First-principles data

## LaY2In9 [No. 123], Pb substituting for In (site 3 of 4), 1 in every 18 substituted
r2SCAN meta-GGA results
density of electronic states g(E) within roughly 0.4 eV on either side of the Fermi level: 0.432 states/eV per atom

## MgTiCu4 [No. 216], Zr substituting for Ti, 1 in every 4 substituted
r²SCAN+SOC results
density of electronic states g(E) within roughly 0.4 eV on either side of the Fermi level: 0.580 states/eV per atom